trigonal In3PbAl8 in No. 164; PBE (remark: doubtful: the cell and its end members may not have kept one structure); InAl2–PbAl2 mixing energy (P-3m1 endmembers as reference): 8.180 meV per atom